DFT results

Compound & System & Method & Nearest-neighbor F-Zr distance (charge state -1) [Å] \\
\hline
ferroelectric orthorhombic ZrO2 & F interstitial defect & hybrid DFT (HSE06) & 2.17 \\